DFT results

rhombohedral Ba3LaAg4 (#166)
functional: r2SCAN
electronic DOS in a window of about ±0.2 eV centered on the Fermi energy: 0.918 states/eV per atom

orthorhombic MnFe5PtPd (#38)
functional: PBEsol+SOC
electronic DOS in a window of about ±0.2 eV centered on the Fermi energy: 0.859 states/eV per atom
maximum site-projected spin moment: 3.218 μ_B
largest orbital moment magnitude on any atom: 0.087 μ_B

TaMoN2 (P-6m2)
functional: TM
electronic DOS in a window of about ±0.2 eV centered on the Fermi energy: 0.466 states/eV per atom
⟨vF⟩: 4.657 10⁵ m/s

tetragonal Zr4N5 (#87), -0.8% (001) biaxial strain
functional: MS0
electronic DOS in a window of about ±0.2 eV centered on the Fermi energy: 0.184 states/eV per atom

tetragonal Al8Pb (#139)
functional: r2SCAN+SOC
electronic DOS in a window of about ±0.2 eV centered on the Fermi energy: 0.391 states/eV per atom

tetragonal Nb4W5 (#139), +3.6% [110] uniaxial strain
functional: vdW-DF2
electronic DOS in a window of about ±0.2 eV centered on the Fermi energy: 0.575 states/eV per atom

AsO2 (I41/amd)
functional: WC
electronic DOS in a window of about ±0.2 eV centered on the Fermi energy: 0.311 states/eV per atom

orthorhombic Lu3CAs (#63)
functional: PBEsol
electronic DOS in a window of about ±0.2 eV centered on the Fermi energy: 0.739 states/eV per atom

hexagonal ordered Hf0.5Ti0.5As0.5P0.5 (#186)
functional: LDA+SOC
electronic DOS in a window of about ±0.2 eV centered on the Fermi energy: 0.308 states/eV per atom

MnNi5 (P-62m), -1.5% biaxial strain in the (0001) plane
functional: mBEEF
electronic DOS in a window of about ±0.2 eV centered on the Fermi energy: 0.750 states/eV per atom
spin polarisation near the Fermi level: -60.27 %
maximum site-projected spin moment: 3.557 μ_B

tetragonal Sr2ZrPt3Sb4 (#115), +2.4% (001) biaxial strain
functional: r2SCAN+rVV10
electronic DOS in a window of about ±0.2 eV centered on the Fermi energy: 0.406 states/eV per atom

monoclinic CoPt2Al4 (#12)
functional: PBEsol
electronic DOS in a window of about ±0.2 eV centered on the Fermi energy: 0.394 states/eV per atom